We ran DFT-HSE06 on the trigonal In2NP(11-20) surface [#156] (3.9 Å slab) and found that its calculated E_g^dir is 2.530 eV.
When triclinic In3Al6CN8 [#1] (dopants on nearby sites) is calculated with PBE+D3(BJ), the calculated largest energy gap near the Fermi level is 1.115 eV and the calculated E_LUMO − E_HOMO is 1.115 eV.
We ran revPBE on neutral antisite Al on the Cu sublattice in theta-Al2Cu (supercell of 24 atoms, under aluminum-rich conditions) (remark: doubtful: it includes the strain energy of another functional's geometry) and found that its defect formation energy is 0.39 eV.
When trigonal rubidium iron molybdenum oxide RbFeMo2O8 [#164] is calculated with PET-OMat-S (machine-learned potential), the volume is 18.0 Å³/atom.
We ran PBE0@PBE on a sheet of GeSiP2 and found that its electron affinity χ is 3.36 eV.
We ran DFT-PBE on rhombohedral YScInAlO6 [#146] and found that its volume is 12.0 Å³/atom.
We ran rSCAN on thiospinel Co3S4 and found that its DOS within ~0.4 eV of E_F is 0.640 states/eV per atom.
When a 2D form of hexagonal MoSSe [#186] (1-layer) is calculated with PBE+D3(BJ) (remark: doubtful), the electron affinity χ is 3.58 eV.
When monoclinic Al4P2AsSb [#8] is calculated with PET-OMat-S (machine-learned potential), the volume is 23.7 Å³/atom.
When P substituting for N (site 2 of 4) in trigonal tantalum molybdenum nitride TaMoN2 [#156] (site fraction 1/16) is calculated with r²SCAN+rVV10 (remark: doubtful: it includes the strain energy of another functional's geometry), the energy of substitution is 1.63 eV.
We ran DFT-PBEsol on the rhombohedral bismuth phosphide BiP(11-20) surface [#160] (8.1 Å slab) and found that its calculated band gap is 0.00 eV.
We ran DFT-r2SCAN on a sheet of TiW3Te6S2 (remark: doubtful: it includes the strain energy of another functional's geometry) and found that its E_mix (reference: W2Te3S and Ti2Te3S sheets of the same type) is 25.81 meV atom⁻¹.